Compound; Symmetry; System; Theory; Remark; Hole-capture cross section of the 0 charge state at 300 K, direct multiphonon process [cm²]
monoclinic HfO2; P21/c; Cd on Hf's site, net spin 1 μB at charge +1 and 0 μB at charge 0; DD-r²SCAN + one-dimensional multiphonon theory with HSE06 coupling; "the same atoms are lower as another defect; the carrier changes its orbital on the way; the host also self-traps holes; from an extrapolated curve; near or past the s-wave limit, so it only shows fast capture; such values missed their lab check badly, and real capture can be far faster"; 4.9e-14